Calculated properties

[DFT (r2SCAN)] fluorine interstitial (F_i) in a-In-Ga-Zn-O with In:Ga:Zn = 1:1:2, charge -1, as a fluoride ion, with F bonded to In at 2.14 Å, In at 2.22 Å, In at 2.36 Å, Zn at 2.42 Å (remark: a learned potential made the glass): ω_max of the defect (harmonic, host fixed) = 404 1/cm, atoms-in-molecules (AIM) charge on that fluorine atom = -0.80 e